Calculated properties

formula; space group; system; functional; speed of sound (longitudinal, polycrystalline) [km/s]; S-wave velocity of the polycrystalline material [km/s]; θ_D^el [K]; observed
Rb2SeBr6; Fm-3m; -; PET-OMAD-S (machine-learned potential); 2.281; 1.287; 134.4; -
ScAgO3; Pm-3m; -; MACE-MPA-0 (machine-learned potential); 5.865; 2.366; 340.5; -
NiWMoAl; F-43m; -; EAM (force field); 4.529; 2.092; 281.7; -
Ba3PbO; Pm-3m; in the Sr3PbO lattice; MACE-MPA-0 (machine-learned potential); 4.133; 2.270; 248.2; -
La3TlC; Pm-3m; -; PET-MAD-S 1.6 (machine-learned potential); 3.982; 2.368; 256.5; -
rocksalt SnTe; Fm-3m; -; LDA; 3.774; 2.197; 231.8; longitudinal speed of sound = 3005 m/s, or 3.005 km/s, transverse speed of sound = 1838 m/s, or 1.838 km/s, Debye temperature = 132 K (cubic)
ZrSiO4; F-43m; -; rigid-ion Morse (force field); 7.914; 2.949; 343.6; ZrSiO4 (zircon, metamict): longitudinal speed of sound = 8.308 km/s (single crystal, 298 K, metamict (radiation-damaged), Hill average from single-crystal elastic constants, ultrasonic pulse), transverse speed of sound = 4.479 km/s (single crystal, 298 K, metamict (radiation-damaged), Hill average from single-crystal elastic constants, ultrasonic pulse), Debye temperature = 607.5 K (single crystal, 298 K, from elastic constants, metamict (radiation-damaged), another sample, Hill average, ultrasonic pulse)
LiAlPtSn; F-43m; -; PET-MAD-S 1.6 (machine-learned potential); 3.582; 1.158; 155.4; -